{"formula": "N2H4* dissociation to NH2NH* and H* on the PhEt-covered Mo(321) surface (1.2 PhEt/nm²)", "case": "1.67 nm² cell, PhEt: ethylbenzene", "xc": "rev-vdW-DF2", "r(N···H) of the scissile bond in the transition structure [Å]": 1.41, "TS imaginary mode frequency with a frozen slab (absolute value) [cm^-1]": 1256, "transition-state net Bader charge of the adsorbate [e]": -0.35, "change in forward activation energy on including zero-point energy [eV]": -0.21}
{"formula": "beta-silicon nitride", "sg": "P63/m, no. 176", "case": "vacancy-hydrogen pair (V_Si–H_i), net spin 0 μB at charge +1 and 1 μB at charge 0, in a metastable form at charge 0", "xc": "DD-r2SCAN + one-dimensional multiphonon theory with HSE06 coupling", "remark": "the same atoms are lower as another defect; such values missed their lab check badly, and real capture can be far faster", "σp (direct multiphonon, 300 K, q = 0) [cm²]": 2.6e-16}
{"formula": "vapor-phase exchange reaction of Ti(CH3)Cl3 with SiH3N(CH3)2 yielding Ti(N(CH3)2)Cl3 and SiH3CH3", "xc": "transition-state theory with Eckart tunneling on PW6B95-D3(BJ)//ωB97X-D3(BJ)", "remark": "not checked against measurements", "decadic logarithm of the reaction rate constant in cm³ per molecule per second at 100 °C in the high-pressure limit": -24.1, "decadic logarithm of the reaction rate constant in cm³ per molecule per second at 200 °C in the high-pressure limit": -22.7, "decadic logarithm of the reaction rate constant in cm³ per molecule per second at 300 °C in the high-pressure limit": -21.7, "decadic logarithm of the reaction rate constant in cm³ per molecule per second at 400 °C in the high-pressure limit": -21.0}
{"formula": "short-circuited Ti(0001)/Pca2_1-Hf0.5Zr0.5O2(001)/Ti(0001) heterostructure", "case": "8 cation planes thick, ordered alloy, hcp Ti strained to fit the film, abrupt single-domain model, polarization counted from cubic fluorite", "xc": "r2SCAN+rVV10", "remark": "this method missed its lab check; includes any change in the interface's bonding", "change in the interfacial barrier EC − EF on ferroelectric switching (P away from minus toward the electrode) [eV]": 0.50, "eff. screening length [Å]": 0.045}
{"formula": "free-standing (010) slab of nonpolar orthorhombic (Pbcn) HfO2 with 6 cation layers", "case": "indexed on a 4.9 × 5.7 × 5.2 Å cell, with 1 H2O taken up on each face per 25 Å² cell", "xc": "HSE06 on r2SCAN+rVV10 geometries", "remark": "not checked against measurements", "E(parent bulk) − E(monoclinic P21/c bulk) [meV per cation]": 65.5}
{"formula": "titanium aluminum nitride TiAlN2", "sg": "I41/amd, no. 141", "case": "V_Al–I complex, I next to 6 N and 1 Ti, one Ti atom moved from its own site to a site of Al", "xc": "PBEsol on rescaled r2SCAN geometries", "remark": "not checked against measurements; the small cell strains the interstitial, raising its energy; the lone vacancy reconstructs, with one Ti atom moved from its own site to a site of Al", "interstitial I–vacancy binding energy without zero-point correction (positive = attractive) [eV]": 4.59, "I–vacancy binding energy (relative to interstitial I, positive for attraction, with r2SCAN ZPE correction) [eV]": 4.60}
{"formula": "amorphous Ga-Zn oxide (Ga:Zn = 1:2)", "case": "Ga atom (neighbours O at 1.87, 1.90, 2.04 and 2.04 Å; H at 1.66 Å; nearest metal Zn at 2.96 Å; 1.66 Å from the defect) at interstitial H (charge -1; as H on metal; nearest metals Ga at 1.7 Å, Zn at 1.7 Å, Ga at 2.6 Å, Zn at 2.9 Å and Zn at 3.3 Å)", "xc": "LAK ΔSCF on r2SCAN geometries", "remark": "not checked against measurements; a learned potential made the glass; usually not the lowest form at this charge; without the cell's charged background, about 0.2 eV higher per unit of positive charge", "Ga 2p core-level shift (CLS) from the mean Ga binding energy in the pristine film [eV]": 0.18}
{"formula": "bare (010) β-Ga2O3", "case": "surface Ga atom (bonded to 3 O, and to F of the adsorbate; 0.1 Å above the adsorbate-free surface's top heavy atom) beside reacted WF6 (split into F5W (on Ga and O) and F (on Ga)), coverage 0.73 per nm²", "xc": "r2SCAN+rVV10", "remark": "the surface is metastable, as it has a lower form; other products may be lower", "length of the shortest gallium–oxygen bond [Å]": 1.76, "longest Ga–O bond [Å]": 1.96, "d(Ga–F_ads) [Å]": 1.75}
{"formula": "amorphous In-Ga oxide (In:Ga = 1:5)", "case": "O atom (bonded to 3 Ga; 3.83 Å from the defect) at an O vacancy (charge +2; the missing O was bonded to 1 In and 2 Ga; nearest metals Ga at 1.9 Å, In at 2.2 Å, Ga at 2.3 Å, Ga at 3.2 Å and Ga at 3.3 Å)", "xc": "r2SCAN meta-GGA", "remark": "not checked against measurements; a learned potential made the glass; without the cell's charged background, about 0.2 eV higher per unit of positive charge; with the core hole its sign may differ", "O 1s XPS binding energy shift (initial-state approximation) referenced to the mean of all O sites in the defect-free film [eV]": 0.84, "O 1s binding energy shift in the initial-state approximation, relative to the same atom without the defect [eV]": 0.14}
{"formula": "MoN", "sg": "Pnma", "case": "interstitial Br, another low site, Br takes a site of N and pushes that atom out, Br next to 6 Mo and 9 N, host N displaced off the lattice sites, 0.12 Å from the nearest ideal N site", "xc": "r2SCAN+rVV10 on rescaled r2SCAN geometries", "remark": "not checked against measurements; the small cell strains the interstitial, raising its energy", "energy above the r2SCAN ground-state configuration (Br coordinated by 6 Mo and 8 N, host N displaced from its lattice position, ZPE not included) [eV]": 0.19}
{"formula": "titanium diboride (TiB2)", "sg": "P6/mmm, no. 191", "case": "vacancy-mediated indium diffusion, on Ti's site, paired with a vacancy of Ti", "xc": "r2SCAN meta-GGA", "remark": "this method missed its lab check; may not be converged with the cell's size", "extrinsic diffusion activation energy (fixed vacancy concentration) [eV]": 5.47}
{"formula": "Si(100)-(2×1), with one OH and one H on each dimer, and every OH on the same side of the row, then modified (OH replaced by F: 0.8 per nm²)", "case": "recoil ejection of SiF from the surface, kick along the outward normal to the group SiF as a whole, which has 3 Si-Si bonds to the surface and whose Si lies 2.11 Å below the highest atom, 1.18 nm² cell at 0 K, one trajectory after a recoil of 8.701 eV", "xc": "r2SCAN molecular dynamics", "kinetic energy of SiF along the surface normal at t = 101.8 fs [eV]": 0.97, "kinetic energy of SiF along the surface normal at t = 128.8 fs [eV]": 0.69}